First-principles data

r2SCAN gives Au₄TiMg [P4/mmm, no. 123] a theoretical bandgap of 0.00 eV. HSE06+D3 gives NbTeSeI₂ [C2/m, no. 12] a cell volume per atom of 32.0 Å³ per atom. PBEsol gives Mo₂NbHfN₄ [P3m1, no. 156] a N(E) within ~0.4 eV of EF of 0.476 states/eV per atom. SOGGA gives a neutral O interstitial in Rh3Pt [I4/mmm] (32-atom cell, Pt-rich) (remark: doubtful: it includes the strain energy of another functional's geometry) an energy of formation of 1.22 eV. r2SCAN+rVV10 gives Nb₂SnPtS₈ [Pm, no. 6] an a-axis length of 8.340 Å, a unit cell dimension b of 3.499 Å, a unit-cell parameter c of 8.433 Å, a density ρ of 5.115 g/cc, an average nearest-neighbor distance ⟨dNN⟩ of 2.441 Å and a cell angle beta (conventional cell) of 94.06 deg. PET-MAD-S 1.6 (machine-learned potential) predicts that Ru₅Mo₃ [P6̄m2, no. 187] has an isotropic shear modulus μ (Hill approximation) of 49.49 GPa, a Young's modulus (Voigt–Reuss–Hill average) of 138.3 GPa, a C11 of 275.0 GPa, a C12 of 214.7 GPa, a C13 of 163.8 GPa and a C33 of 407.1 GPa. LDA gives a silicon dopant on a phosphorus site in In₄N₂PAs [P4̄2m, no. 111] (1-in-4 replacement) (remark: doubtful: it includes the strain energy of another functional's geometry) a substitution energy E_sub of 1.54 eV. r2SCAN predicts that a (010) thin film of Zr₃Fe₂Si₄ (thickness ≈ 8 Å, indices referred to the ordered cell) has a N(E) within ~0.2 eV of EF of 0.497 states/eV per atom, a spin polarisation near the Fermi level of -8.62 % and a largest local spin magnetic moment μ_spin of 2.650 Bohr magnetons. PBEsol predicts that a (001) film of SrNi4P2 (about 9 Å thick (on the ordered crystal's own axes)) has a N(E) within ~0.2 eV of EF of 0.890 states/eV per atom. r2SCAN gives Hf11WO3 [P-1] (middle pair) a N(E) within ~0.4 eV of EF of 0.571 states/eV per atom. r2SCAN predicts that an aluminum dopant on a manganese site in MnTe₂ [P3̄m1, no. 164] (1-in-9 replacement) (remark: doubtful: it includes the strain energy of another functional's geometry) has a substitution energy E_sub of 0.37 eV. HSE06 gives the (101) Al₃ZnCo₂ surface [P4/mmm, no. 123] (t_film = 10.9 Å) a N(E) within ~0.2 eV of EF of 0.293 states/eV per atom, a spin polarisation near the Fermi level of -6.12 % and a largest local spin magnetic moment μ_spin of 1.770 Bohr magnetons.